HSE03 gives Ti2TaHfO8 in #65 a largest local magnetic moment (spin contribution) of 0.451 Bohr magnetons.

PET-OMat-S (machine-learned potential) gives W2As3 in C2/m (-0.8% uniaxial strain along [100]) a total energy per atom referenced to zero strain of 0.497 meV per atom and a uniaxial stress σ (positive in tension) of -1.134 GPa.

DFT-r2SCAN gives Cr3Si-type Nb3Sb (remark: doubtful) a density of states N(E) averaged over approximately EF ± 0.2 eV of 0.427 states/eV per atom.

PBE+D3(BJ) predicts that Ge2S3Te in P3m1 has a volume per atom of 21.1 Å3/atom.

DFT-PBEsol gives 4H-carborundum a static dielectric constant κ of 10.6. Measurements on SiC (P63mc) find a static permittivity of 9.7 (4H, 300 K).

LDA (VWN) predicts that ZnAgMn2 in #123 (remark: not the ground state) has a density of states N(E) averaged over approximately EF ± 0.2 eV of 0.942 states/eV per atom, a Fermi velocity averaged over the Fermi surface of 3.232 10⁵ m/s, a spin polarization ratio near the Fermi energy of -68.34 % and a largest local magnetic moment (spin contribution) of 3.331 Bohr magnetons.

DFT-PBEsol gives TiGeSi in #15 a density of states N(E) averaged over approximately EF ± 0.2 eV of 0.370 states/eV per atom.

HSE06@PBE gives HfSnSi2O8 in #44 (constrained to the SnGeSi2O8 lattice) a calculated min. direct gap of 5.687 eV.